## SiHI2 + CH4 abstraction channel of the gas-phase SiH2I2 + CH3 reaction
PW6B95-D3(BJ)//ωB97X-D3(BJ) results
remark: the same calculation in ωB97M-V missed its lab check on activation energies
activation enthalpy at 298 K relative to the separated reactants on the doublet surface: 6.9 kJ mol⁻¹

## gas-phase reaction Mg(EtCp)2 + H2O → Mg(EtCp)(OH) + EtCpH
PBE0-D3(BJ) results
remark: not checked against measurements; the saddle lies below the separated products; the barrier from the reactants' complex may be much higher
HTS − ΣH(separated reactants) at 298 K, one step: 9.6 kJ mol⁻¹
ΔS_act at 298 K, 1 bar (one step, reactants at infinite separation): -148 J/(mol K)

## gas-phase reaction MnCp2 + NH3 → MnCp(NH2) + CpH
CCSD(T)//PBE0-D3(BJ) results
remark: not checked against measurements; the saddle lies below the separated products; a ground state's spin is unsure; the barrier from the reactants' complex may be much higher
HTS − ΣH(separated reactants) at 298 K, one step: 71.3 kJ mol⁻¹

## the gas-phase reaction Zr(N(CH3)2)4 → ZrH(N(CH3)2)3 + CH3NCH2
r2SCAN+rVV10//PBE0-D3(BJ) results
remark: the same calculation in ωB97M-V missed its lab check on main-group barriers; the saddle lies below the separated products
ΔH‡(298 K), single step: 165.7 kJ mol⁻¹

## gas-phase silylation reaction Al(CH3)2Cl + SiHCl3 → Al(SiCl3)(CH3)Cl + CH4
CCSD(T)//ωB97X-D3(BJ) results
remark: not checked against measurements
singlet TS enthalpy relative to isolated reactants (T = 298 K): 146.3 kJ mol⁻¹

## gas-phase reaction SbI3 + HF → SbFI2 + HI
r2SCAN-D4//PBE0-D3(BJ) results
remark: not checked against measurements; the barrier from the reactants' complex may be much higher
HTS − ΣH(separated reactants) at 298 K, one step: 49.1 kJ mol⁻¹

## gas-phase reaction CaCp2 + H2O → CaCp(OH) + CpH
r2SCAN-D4//PBE0-D3(BJ) results
remark: not checked against measurements; the saddle lies below the separated products; the barrier from the reactants' complex may be much higher
HTS − ΣH(separated reactants) at 298 K, one step: 2.4 kJ mol⁻¹

## the gas-phase reaction Hf(nPr)(NMe2)3 → HfH(NMe2)3 + propene
CCSD(T)//PBE0-D3(BJ) results
remark: not checked against measurements
one-step activation enthalpy at 298 K: 138.1 kJ mol⁻¹

## gas-phase reaction MoOCl4 + cyclo[OSiH2OSiH2] → MoO(OSiH2OSiH2Cl)Cl3, second reactant: a molecular model of a siloxane ring of two Si; surface modeled: silica
ωB97M-V//ωB97X-D3(BJ) results
remark: not checked against measurements
singlet TS enthalpy relative to isolated reactants (T = 298 K): -28.8 kJ mol⁻¹

## gas-phase reaction Al(C2H5)2(hfac) → AlH(C2H5)(hfac) + C2H4, hfac: hexafluoroacetylacetonate
RPBE//PBE0-D3(BJ) results
remark: the same calculation in ωB97M-V missed its lab check on main-group barriers
ΔH‡(298 K), single step: 193.2 kJ mol⁻¹

## the gas-phase reaction SiH3(OiPr) → SiH3(OH) + propene
CCSD(T)//PBE0-D3(BJ) results
remark: not checked against measurements
one-step activation enthalpy at 298 K: 255.4 kJ mol⁻¹

## gas-phase reaction Y(OEt)3 → Y(OH)(OEt)2 + C2H4
ωB97M-V//PBE0-D3(BJ) results
remark: not checked against measurements
one-step activation enthalpy at 298 K: 276.6 kJ mol⁻¹
single-step Gibbs free energy barrier at 298 K and 1 bar: 276 kJ mol⁻¹
single-step Gibbs free energy barrier at 500 K and 1 bar: 276 kJ mol⁻¹
single-step Gibbs free energy barrier at 700 K and 1 bar: 275 kJ mol⁻¹